r2SCAN+rVV10 gives the Ba-Pt compound Ba2Pt [R-3m, no. 166] a bulk modulus B of 16 GPa.
DFT (r2SCAN) gives eta-Mn3Mo3C a bulk modulus B of 182 GPa.
DFT (r2SCAN) predicts that the Cr-Pt-Cu-Ga compound CrPt4CuGa2 [P4/mmm, no. 123] has a bulk modulus B of 204 GPa.
DFT (r2SCAN) gives the Hf-Fe-Sn compound HfFe4Sn [F-43m, no. 216] a bulk modulus B of 83 GPa.
r2SCAN+rVV10 predicts that Y6Sb5S [C2/m, no. 12] has a bulk modulus B of 69 GPa.
r2SCAN+rVV10 gives Au2BaSiSe3S [P1, no. 1] a bulk modulus B of 35 GPa.
DFT (r2SCAN) gives HfTiN2 (hafnium titanium nitride) [I41/amd, no. 141] a bulk modulus B of 279 GPa.
DFT (r2SCAN) predicts that ZrNiIrAl [F-43m] has a bulk modulus B of 192 GPa.
DFT (r2SCAN) predicts that BaMg6In2 [P4/mmm] has a bulk modulus B of 37 GPa.
DFT (r2SCAN) predicts that the Nb-Mo-Pt compound Nb5Mo4Pt [P4/mmm, no. 123] has a bulk modulus B of 225 GPa.
DFT (r2SCAN) predicts that YRuRhP2 (yttrium ruthenium rhodium phosphide) [I-4m2, no. 119] has a bulk modulus B of 182 GPa.
r2SCAN+U gives V2MoSiO6 [P1] a bulk modulus B of 221 GPa.
r2SCAN+U predicts that Ba2NiTe4O10Cl2 [P-1] has a bulk modulus B of 40 GPa.
DFT (r2SCAN) predicts that YCo6P4 (yttrium cobalt phosphide) [P-6m2, no. 187] has a bulk modulus B of 200 GPa.
DFT (r2SCAN) gives LaIr2Si2 (lanthanum iridium silicide) [P4/nmm, no. 129] a bulk modulus B of 176 GPa.
DFT (r2SCAN) gives IrGe2 [I4/mcm] a bulk modulus B of 173 GPa.
DFT (r2SCAN) predicts that the Ho-Au compound HoAu [Cmcm, no. 63] has a bulk modulus B of 94 GPa.
DFT (r2SCAN) gives YBiWO6 (yttrium bismuth tungsten oxide) [P-31c, no. 163] a bulk modulus B of 133 GPa.
DFT (r2SCAN) gives KVO2(SeO4)·H2O [P21/c, no. 14] a bulk modulus B of 38 GPa.
DFT (r2SCAN) gives the La-Mg-Ni compound La3Mg2Ni4 [C2/m, no. 12] a bulk modulus B of 56 GPa.
DFT (r2SCAN) predicts that BaRuRhAs2 (barium ruthenium rhodium arsenide) [I-4m2, no. 119] has a bulk modulus B of 87 GPa.
DFT (r2SCAN) gives GdGa [Cmcm] a bulk modulus B of 67 GPa.
DFT (r2SCAN) gives the Ag-Au-Bi compound Ag6AuBi [P-6m2, no. 187] a bulk modulus B of 93 GPa.
DFT (r2SCAN) predicts that Fe8N [I4/mmm] has a bulk modulus B of 196 GPa.